| formula | symmetry | case | functional | remark | result |
|---|---|---|---|---|---|
| InNbTeO5(TeO3) | Pca2_1 | for T = 300 K | r2SCAN | - | κL 1.5 W m⁻¹ K⁻¹; isotopically pure κph 1.5 W m⁻¹ K⁻¹; phonon thermal conductivity κph in grains of size 100 nm 1.4 W m⁻¹ K⁻¹; lattice thermal diffusivity αL 0.63 mm²/s; CV per unit volume 2.39 MJ/(m³ K); heat-capacity-weighted mean anharmonic linewidth relative to frequency (%) 3.1 |
| Ti3Sn2O10 | Cmm2 | holes | r2SCAN + spin-orbit coupling | - | Seebeck coefficient α for a doping density of 1e+18/cm³ at 300 K 564 μV/K; Seebeck coefficient α for a doping density of 1e+19/cm³ at 300 K 367 μV/K; Seebeck coefficient α for a doping density of 1e+20/cm³ at 300 K 180 μV/K; Seebeck coefficient α for a doping density of 1e+21/cm³ at 300 K 51 μV/K |
| GaPOS3 | P1 | - | r2SCAN | signs depend on the cell's orientation | Pockels tensor component r12 1.42 pm/V; Pockels tensor component r13 -1.40 pm/V; Pockels tensor component r11 1.39 pm/V; Pockels tensor component r31 1.24 pm/V; Pockels tensor component r43 -1.22 pm/V; Pockels tensor component r53 1.17 pm/V |
| gugiaite (Ca2BeSi2O7) | - | - | r2SCAN | signs depend on the cell's orientation | r41^el 0.05 pm/V; r63^el 0.05 pm/V |